With HSE06 hybrid DFT, we obtain for Zr$_3$ZnO(110) surface (Cmcm, orthorhombic) (6.5 Å thick film) a theoretical electronic band gap of 0.00 eV.
Calculations on a 2D sheet of GeO (Pmn2$_1$, orthorhombic) (N = 2 layers) with HSE06 hybrid DFT yield a theoretical smallest direct gap of 3.174 eV.
With DFT (PBEsol), we obtain for neutral Ge$_{\mathrm{Mn}}$ (next to 8 Mn and 4 Si) in ordered Mn$_3$Ge$_{0.5}$Si$_{0.5}$ (P4/mmm, tetragonal) (calculated in a cell of 32 atoms) a mean density of states in a window of roughly ±0.4 eV centred on E$_F$ of 1.029 states/eV per atom, a spin polarization near the Fermi level of 39.68 %, a cell spin magnetic moment of 39.81 Bohr magnetons and a largest local spin magnetic moment μ$_{spin}$ of 1.851 Bohr magnetons.
Calculations on AlSiS$_3$ (P$\bar{3}$1m, trigonal) with HSE06 hybrid DFT yield a V/N of 19.2 Å³/atom.
Calculations on ZrPd$_6$Au$_2$(100) surface (C2/m, monoclinic) (4.2 Å thick film) with BLYP yield a work function φ of 4.64 eV.
With r²SCAN+D3(BJ)-ATM, we obtain for neutral Zn$_{\mathrm{i}}$ in Cd$_5$ZnS$_2$Se$_4$ (Cm, monoclinic) (36-atom supercell, elemental reference states) a defect formation energy of 2.17 eV.
Calculations on LaCu$_3$Ge$_2$(10$\bar{1}$0) surface (P6$_3$/mmc, hexagonal) (7.1 Å thick film) with HSE12 yield a theoretical electronic band gap of 0.00 eV.
With vdW-DF, we obtain for Ir$_3$Rh$_2$(110) surface (I4/mmm, tetragonal) (7.6 Å thick film) a work function φ of 5.22 eV.
Calculations on ordered Hf$_{0.125}$Zr$_{0.375}$Ti$_{0.5}$N (R3m, rhombohedral) with PET-OMAD-S (machine-learned potential) yield a C44 of 184.7 GPa and an isotropic Poisson ratio (VRH) of 0.254.
Calculations on ordered Sr$_{0.5}$Ca$_{0.5}$O$_2$ (C2/m, monoclinic) with HSE06 hybrid DFT yield a theoretical smallest direct gap of 4.445 eV.
Calculations on F$_{\mathrm{O}}$ (3-fold site) in SrMgS$_2$O$_8$ (R$\bar{3}$, rhombohedral) (1 in every 24 substituted) with SevenNet-0+D3(BJ) (machine-learned potential) yield a substitution energy E$_{sub}$ of 0.86 eV.
Calculations on Fe$_3$Pt(10$\bar{1}$0) surface (P6$_3$/mmc, hexagonal) (11.2 Å thick film) with r2SCAN meta-GGA yield a magnetization M of 2.35 Bohr magnetons per atom.
Calculations on VNi (P4/nmm, tetragonal) with MEAM (force field) (remark: without LO-TO splitting) yield a highest optical phonon frequency at Γ of 307 cm-1.
Calculations on Cd$_{\mathrm{Ta}}$ in 211 MAX phase Ta$_2$AlC (1 in every 16 substituted) with r2SCAN meta-GGA yield a mean density of states in a window of roughly ±0.4 eV centred on E$_F$ of 0.286 states/eV per atom.
With r2SCAN meta-GGA, we obtain for IrBiTe(001) surface (P2$_1$3, cubic) (13.0 Å thick film) an electron affinity (EA) of 4.43 eV.
With SevenNet-l3i5 (machine-learned potential), we obtain for neutral Va$_{\mathrm{Ru}}$ (site 1 of 2) in ScBiRu$_2$O$_6$ (R3, rhombohedral) (30-atom supercell, elemental reference states) a defect formation energy of -1.05 eV.
Calculations on neutral Va$_{\mathrm{B}}$ in W$_3$B$_2$ (P4/mbm, tetragonal) (calculated in a cell of 30 atoms) with r2SCAN meta-GGA yield an average outward breathing displacement of the defect's nearest neighbours of -0.006 angstrom and a largest displacement magnitude among host-lattice atoms of 0.040 angstrom.
Calculations on CsTl$_4$I$_5$(010) surface (Immm, orthorhombic) (10.6 Å thick film) with GAM (remark: doubtful: it includes the strain energy of another functional's geometry) yield a specific surface energy of 0.08 J m-2.
Calculations on Hf$_{\mathrm{Sc}}$ (next to 6 S) in ordered ScSe$_{0.25}$S$_{0.75}$ (Pm$\bar{3}$m, cubic) (1 in every 16 substituted) with HSE06 hybrid DFT (remark: doubtful: it includes the strain energy of another functional's geometry) yield a substitution energy E$_{sub}$ of 1.51 eV.
With HSE06 hybrid DFT, we obtain for Y$_{\mathrm{Sc}}$ in ScSbTe$_3$ (Pnma, orthorhombic) (25% Y doping) a theoretical max. energy gap near E$_F$ of 1.139 eV and a theoretical ε(lowest unoccupied) − ε(highest occupied) of 1.139 eV.
With PBEsol+D3(BJ), we obtain for a sheet of SnTeS4 (P2/m) (2 layers) an ionization potential of 5.91 eV.
With r²SCAN+D3(BJ)-ATM, we obtain for N substituting for Se (site 4 of 8) in WTiMo2Se8 (Cm) (1 in 16) (remark: doubtful: the cells may differ in a second way, such as a distortion that only some of them made, so their differences needn't come from the stated change) a mean density of states in a window of roughly ±0.4 eV centred on E$_F$ of 0.269 states/eV per atom.
Calculations on Ba$_4$BiI$_5$ (Immm, orthorhombic) with HSE06 hybrid DFT yield a theoretical smallest direct gap of 1.864 eV.
With r2SCAN meta-GGA, we obtain for the (101) surface of Zr4PtSi (P4/mcc) (6.2 Å film) a specific surface energy of 1.90 J m-2.
Calculations on ordered RhAs$_{0.5}$Sb$_{0.5}$(001) surface (P2$_1$/c, monoclinic) (5.8 Å thick film) with EV93 yield a mean density of states in a window of roughly ±0.2 eV centred on E$_F$ of 0.717 states/eV per atom.
Calculations on B incorporated on the Zn sublattice in Cd2 Hg1 Te4 Zn1 (Amm2) (1 in 4) with DFT-LDA (remark: doubtful: it includes the strain energy of another functional's geometry) yield a substitution energy E$_{sub}$ of 2.76 eV.
Calculations on RaCa$_2$As$_2$(11$\bar{2}$0) surface (P$\bar{3}$m1, trigonal) (9.7 Å thick film) with HSE06 hybrid DFT yield a theoretical electronic band gap of 1.55 eV.
With r2SCAN meta-GGA, we obtain for Ti$_3$Ga$_2$N(001) surface (P4$_1$32, cubic) (8.5 Å thick film) a specific surface energy of 2.17 J m-2.
With TM, we obtain for Ag$_{\mathrm{Al}}$ (site 4 of 4) in Mo$_3$Al$_8$ (C2/m, monoclinic) (1 in every 24 substituted) (remark: doubtful: it includes the strain energy of another functional's geometry) a substitution energy E$_{sub}$ of 1.98 eV.
Calculations on Hf$_2$NiCu$_3$Ga$_2$(11$\bar{2}$0) surface (P3m1, trigonal) (6.2 Å thick film) with DFT (PBEsol) yield a specific surface energy of 2.00 J m-2.
With r2SCAN meta-GGA, we obtain for Sc4TaN5 (Immm) a formation energy of -2.06 eV atom⁻¹.
Calculations on a neutral Ga-on-P antisite in CuPt-ordered Ga2PAs (R3m) (28-atom cell) with r2SCAN meta-GGA yield an average outward breathing displacement of the defect's nearest neighbours of 0.076 angstrom and a largest displacement magnitude among host-lattice atoms of 0.188 angstrom.